V2Mn3Ga (P-3m1) | r²SCAN | crystal density 6.89 g/cm^3 | E_hull (compound itself excluded from the hull) -13 meV atom⁻¹ | energy of cohesion 3.94 eV/atom | electronic density of states at the Fermi level N(E_F) 0.50 per eV per atom
Fe5Ir (Cmmm) | r²SCAN | crystal density 10.59 g/cm^3 | E_hull (compound itself excluded from the hull) 2 meV atom⁻¹ | energy of cohesion 5.19 eV/atom | electronic density of states at the Fermi level N(E_F) 0.48 per eV per atom
HgSnAs2 (I-42d) | HSE06+D3 | crystal density 7.15 g/cm^3 | E_hull (compound itself excluded from the hull) 28 meV atom⁻¹
chalcopyrite CuGaS2 | r²SCAN+rVV10 | crystal density 4.46 g/cm^3 | E_hull (compound itself excluded from the hull) -67 meV atom⁻¹ | energy of cohesion 4.04 eV/atom [lab value: density = 4.36 g/cm³ (gallite)]
Sr2GeS4 (P2_1/m) | r²SCAN | crystal density 3.52 g/cm^3 | E_hull (compound itself excluded from the hull) -43 meV atom⁻¹ | energy of cohesion 4.39 eV/atom [lab value: density = 3.56 g/cm³ (monoclinic, calculated from X-ray cell)]
Ba5Al5Pb (P-6m2) | r²SCAN | crystal density 4.74 g/cm^3 | E_hull (compound itself excluded from the hull) -17 meV atom⁻¹ | energy of cohesion 3.25 eV/atom | electronic density of states at the Fermi level N(E_F) 0.33 per eV per atom
LiDyOSe (P4/nmm) | r²SCAN+rVV10 | crystal density 6.59 g/cm^3 | E_hull (compound itself excluded from the hull) 18 meV atom⁻¹
La3BiO6 (R-3) | r²SCAN | crystal density 6.61 g/cm^3 | E_hull (compound itself excluded from the hull) 56 meV atom⁻¹ | energy of cohesion 6.17 eV/atom